r2SCAN meta-GGA gives TiMoWAl (space group P4mm) a density of 9.374 g/cm³, a mean distance to the nearest neighbour of 2.717 Å, a lattice constant a of 3.226 Å, a lattice constant c of 6.037 Å and a mean distance from the Mo site to its 14 nearest neighbours of 2.904 Å.
r2SCAN meta-GGA gives cubic WSi (space group P2<sub>1</sub>3, no. 198) a density of 12.24 g/cm³, a mean distance to the nearest neighbour of 2.433 Å, a lattice constant a of 4.862 Å and a mean distance from the W site to its 13 nearest neighbours of 2.782 Å.